[r²SCAN+rVV10] a-SiO2 surface with an areal OH density of 4.1 × 10¹⁴ cm⁻², reaction O-H* + SiMe4 → O-SiMe3* + CH4 (first ligand exchange), in-plane supercell area of 1.45 nm² (remark: one patch of a glass that a learned potential made; the reference surface relaxed to a lower form): ε_HOMO of the starting slab relative to the vacuum level = -7.91 eV, E_LUMO − E_vac of the slab before reaction = -1.75 eV, vacuum-referenced highest occupied level of the reacted slab once any volatile product has desorbed = -7.58 eV, E_LUMO of the reacted slab vs. vacuum (any gas-phase product removed) = -1.56 eV